First-principles data

MgAg<sub>2</sub>Cl<sub>5</sub> (C2/m, #12)
functional: r2SCAN+rVV10
L* value: 39
colour parameter a*: -2
color parameter b*: 14
chroma in the CIE L*a*b* colour space: 14

LaAg3In2 (Cmmm)
functional: r2SCAN
imaginary dielectric function ε<sub>2</sub> (interband only) at 0.5 eV: 41
imaginary dielectric function ε<sub>2</sub> (interband only) at 0.75 eV: 37
imaginary dielectric function ε<sub>2</sub> (interband only) at 1 eV: 23
imaginary dielectric function ε<sub>2</sub> (interband only) at 1.25 eV: 23
imaginary dielectric function ε<sub>2</sub> (interband only) at 1.5 eV: 26
imaginary dielectric function ε<sub>2</sub> (interband only) at 2 eV: 16

CaMg2Au6 (Immm)
functional: r2SCAN
spectral width of the indefinite-permittivity range: 0.00 eV
average imaginary part of the interband relative permittivity (800–2500 nm): 32

C12H11F3N6 (P-1)
functional: r2SCAN + spin-orbit coupling
spin splitting ΔE<sub>VB</sub>: 0.00 meV
α (VB spin splitting): 0.00 eV Å
spin-splitting energy ΔE (CB): 0.00 meV
conduction band spin splitting parameter α<sub>c</sub>: 0.00 eV Å

Sn<sub>2</sub>PdIr (Pmc2<sub>1</sub>, #26)
functional: r2SCAN
L* value: 77
colour parameter a*: 3
color parameter b*: 4
chroma in the CIE L*a*b* colour space: 5

LaPd4ZnAl2 (R-3m)
functional: r2SCAN
volume-normalized absorption cross section of a small nanosphere in water (400–700 nm): 29 μm²/μm³
volume-normalized absorption cross section of a small nanosphere in water (700–1350 nm): 3.4 μm²/μm³

Pu<sub>3</sub>NpK<sub>3</sub>Te<sub>8</sub> (R-3m, #166)
functional: r2SCAN+rVV10
cell volume per atom: 38.6 A^3/atom

In<sub>5</sub>CuSr (P4/mmm, #123)
functional: r2SCAN
⟨V<sub>Bader</sub>⟩(Sr): 18.6 Å³
⟨V<sub>Bader</sub>⟩(Cu): 17.3 Å³
⟨V<sub>Bader</sub>⟩(In): 27.6 Å³